DFT results

crystal & space group & case & functional & remark & result \\
\hline
rhombohedral Mg$_{2}$Ni$_{3}$B & No. 166 & neutral nickel vacancy, 24-atom cell & r2SCAN & - & N(E) within ~0.4 eV of E$_{F}$ 0.501 states/eV per atom \\
monoclinic Zr$_{3}$Ta$_{4}$C$_{7}$ & No. 12 & scandium substitutional on zirconium (site 1 of 2), 1 in 9 & r²SCAN+SOC & - & N(E) within ~0.4 eV of E$_{F}$ 0.243 states/eV per atom \\
hexagonal WAl$_{5}$ & No. 182 & lutetium substitutional on tungsten, 1 in 8 & LAK & - & N(E) within ~0.4 eV of E$_{F}$ 0.228 states/eV per atom \\
tetragonal FePtCu$_{2}$ & No. 119 & neutral iron vacancy, 32-atom cell & PBEsol & - & N(E) within ~0.4 eV of E$_{F}$ 0.671 states/eV per atom; spin polarisation in the vicinity of the Fermi level -54.23 %; net spin magnetic moment per cell 23.91 Bohr magnetons; maximum local spin moment 3.007 Bohr magnetons \\
Fe2B3 & P63/mmc & Ni substituting for Fe, 6.25% Ni & TM & - & N(E) within ~0.4 eV of E$_{F}$ 0.382 states/eV per atom \\
Nb3Te4 & P63/m & Au substituting for Nb, 1 in 12 & HSE06 & - & N(E) within ~0.4 eV of E$_{F}$ 0.233 states/eV per atom \\
Ti4N & Pm-3m & neutral Ti interstitial, 35-atom cell & r²SCAN+D3(BJ)-ATM & - & N(E) within ~0.4 eV of E$_{F}$ 0.883 states/eV per atom \\
hexagonal Ti$_{5}$Ge$_{3}$ & No. 193 & lead substitutional on germanium, 1 in 12 & r2SCAN & - & N(E) within ~0.4 eV of E$_{F}$ 0.696 states/eV per atom \\
cubic ScIrNiIn & No. 216 & neutral antisite scandium on the iridium sublattice, 32-atom cell & PBEsol & - & N(E) within ~0.4 eV of E$_{F}$ 0.631 states/eV per atom \\
orthorhombic MoW$_{2}$O$_{8}$ & No. 38 & - & HSE06 & - & N(E) within ~0.4 eV of E$_{F}$ 0.148 states/eV per atom \\
hexagonal Fe$_{6}$CSi$_{2}$ & No. 189 & - & PBEsol & - & N(E) within ~0.4 eV of E$_{F}$ 0.833 states/eV per atom; spin polarisation in the vicinity of the Fermi level -50.75 %; maximum local spin moment 2.069 Bohr magnetons \\
hexagonal Zn$_{2}$In$_{3}$ & No. 194 & - & r2SCAN & - & N(E) within ~0.4 eV of E$_{F}$ 0.350 states/eV per atom \\
trigonal Hf$_{3}$ZrC$_{2}$S$_{2}$ & No. 156 & - & v2-sregTM & - & N(E) within ~0.4 eV of E$_{F}$ 0.207 states/eV per atom \\
HfSnS2Te2 & Cm & neutral Sn vacancy (next to 4 S and 2 Te), 36-atom cell & HSE12s & doubtful: the average over energy may be far from the value at the Fermi level itself, and can even change the other way & N(E) within ~0.4 eV of E$_{F}$ 0.070 states/eV per atom \\
Ti4SiC2Sb & P-6m2 & neutral Ti-on-Sb antisite, 32-atom cell & r2SCAN & - & N(E) within ~0.4 eV of E$_{F}$ 0.522 states/eV per atom \\
Heusler NbRu$_{2}$Al & - & - & PBEsol & - & N(E) within ~0.4 eV of E$_{F}$ 0.129 states/eV per atom \\
tetragonal UCu$_{2}$Ge$_{2}$ & No. 139 & hafnium substitutional on uranium, 1 in 5 & LDA & - & N(E) within ~0.4 eV of E$_{F}$ 1.256 states/eV per atom; spin polarisation in the vicinity of the Fermi level 64.17 %; net spin magnetic moment per cell 10.28 Bohr magnetons; maximum local spin moment 2.089 Bohr magnetons \\
tetragonal Ni$_{9}$Ga$_{2}$As & No. 123 & - & r2SCAN & - & N(E) within ~0.4 eV of E$_{F}$ 0.630 states/eV per atom; spin polarisation in the vicinity of the Fermi level -31.22 %; maximum local spin moment 0.342 Bohr magnetons \\
PdCu5 & Cmmm & - & LDA & - & N(E) within ~0.4 eV of E$_{F}$ 0.309 states/eV per atom \\
cubic Cs$_{2}$TlMnCl$_{6}$ & No. 225 & neutral manganese vacancy, 40-atom cell & PBEsol & - & N(E) within ~0.4 eV of E$_{F}$ 0.127 states/eV per atom; spin polarisation in the vicinity of the Fermi level 11.92 %; net spin magnetic moment per cell 14.56 Bohr magnetons; maximum local spin moment 4.088 Bohr magnetons \\
tetragonal TiNi$_{9}$Sb$_{2}$ & No. 123 & neutral nickel vacancy (site 4 of 4), 48-atom cell & N12 & - & N(E) within ~0.4 eV of E$_{F}$ 0.646 states/eV per atom \\
Nb5B2As & Fmmm & neutral B vacancy, 32-atom cell & HSE06 & - & N(E) within ~0.4 eV of E$_{F}$ 0.295 states/eV per atom \\
hexagonal CaZn$_{2}$ & No. 194 & - & vdW-DF2 & - & N(E) within ~0.4 eV of E$_{F}$ 0.480 states/eV per atom \\
tetragonal VMo$_{5}$Ge$_{2}$ & No. 115 & neutral vanadium vacancy, 32-atom cell & HSE06 & - & N(E) within ~0.4 eV of E$_{F}$ 0.416 states/eV per atom \\
Sc3ZnO & Pm-3m & neutral Sc vacancy, 40-atom cell & PBEsol & - & N(E) within ~0.4 eV of E$_{F}$ 0.589 states/eV per atom \\
MgPt2Ga & Fmmm & - & LDA & - & N(E) within ~0.4 eV of E$_{F}$ 0.252 states/eV per atom \\
orthorhombic Mn$_{2}$Fe$_{2}$Co$_{3}$Ni$_{9}$ & No. 25 & - & MS-B86bl & - & N(E) within ~0.4 eV of E$_{F}$ 0.735 states/eV per atom; spin polarisation in the vicinity of the Fermi level -7.54 %; maximum local spin moment 3.202 Bohr magnetons \\
hexagonal Sc$_{3}$AlN$_{2}$ & No. 194 & sulfur substitutional on nitrogen, 1 in 16 & HISS & - & N(E) within ~0.4 eV of E$_{F}$ 0.246 states/eV per atom \\
triclinic CaAu$_{10}$Ag$_{2}$ & No. 2 & neutral native silver interstitial, 26-atom cell & HSE06 & - & N(E) within ~0.4 eV of E$_{F}$ 0.231 states/eV per atom \\
trigonal Ta$_{2}$TiSiC$_{4}$ & No. 156 & bismuth substitutional on tantalum (site 1 of 2), 1 in 8 & r²SCAN+SOC & - & N(E) within ~0.4 eV of E$_{F}$ 0.328 states/eV per atom \\
tetragonal FeAl$_{2}$ & No. 123 & ruthenium substitutional on iron, 1 in 8 & LDA & - & N(E) within ~0.4 eV of E$_{F}$ 0.604 states/eV per atom; spin polarisation in the vicinity of the Fermi level -29.22 %; net spin magnetic moment per cell 4.396 Bohr magnetons; maximum local spin moment 1.041 Bohr magnetons \\
WP2 & C2/m & neutral P interstitial, 36-atom cell & PBEsol & - & N(E) within ~0.4 eV of E$_{F}$ 0.302 states/eV per atom \\